{"compound": "orthorhombic Zn5IrRh2", "space_group": "Pnma, #62", "method": "r2SCAN+rVV10", "average volume per atom [Å³/atom]": 13.3}